Computed values

[HSE] In2GaBAs4 in Pmm2, C substituting for As (next to 2 B), 1 in 16: calculated widest gap near the Fermi level = 0.214 eV, calculated gap between filled and empty levels = 0.000 eV
[DFT-LDA] Cu₂Al₂SSe₃ in C2 (remark: doubtful: it includes the strain energy of another functional's geometry): energy of formation = -0.66 eV per atom